Computed values

## Cd4SSeTe2 (Pm)
B3PW91 results
computed smallest direct gap: 1.124 eV

## KAlSiO$_{4}$ (#159)
GLLB-SC results
computed smallest direct gap: 8.634 eV

## rhombohedral germanium telluride
HSE03 results
computed smallest direct gap: 0.693 eV

## Y2HgZrO6 (P21/c)
HSE06@PBE results
computed smallest direct gap: 3.910 eV

## InSbSe2Te (R3m)
LDA (VWN) results
remark: doubtful: the gap is so narrow that the bands may be crossed or inverted
computed smallest direct gap: 0.262 eV

## Ag$_{2}$SnPbI$_{6}$ (#83)
PBE results
remark: doubtful: the gap is so narrow that the bands may be crossed or inverted
computed smallest direct gap: 0.910 eV

## Al2Ge4O11 (P-1), -0.5% uniaxial strain along [010]
HSE06@PBE results
computed smallest direct gap: 4.203 eV

## lithium indium oxide (LiInO$_{2}$) (#194)
GW (G0W0 from PBEsol) results
computed smallest direct gap: 3.285 eV

## Ge$_{2}$SSe, 2D slab
WC results
computed smallest direct gap: 1.419 eV

## SnGeSi$_{2}$O$_{8}$ (#65)
RPBE+D3 results
computed smallest direct gap: 2.235 eV

## Te$_{6}$O$_{11}$Br$_{2}$ (#63), shear strain of +1.5% between the [001] and [010] directions
PBE results
computed smallest direct gap: 2.544 eV

## indium(I) iodide (InI) (#63), +1.6% [010] uniaxial strain, lateral dimensions fixed
r²SCAN results
computed smallest direct gap: 1.676 eV

## wurtzite gallium nitride (#186)
PW91 results
computed smallest direct gap: 1.952 eV
experiment: band gap = 3.39 eV (wurtzite, 298 K)

## Na$_{3}$LiAl$_{4}$O$_{8}$ (#5)
PBEsol results
computed smallest direct gap: 3.806 eV

## PbZnTe$_{2}$ (#115)
GW (G0W0 from PBE) results
computed smallest direct gap: 1.748 eV

## MgCdZn$_{2}$O$_{4}$ (#156)
r²SCAN results
computed smallest direct gap: 0.803 eV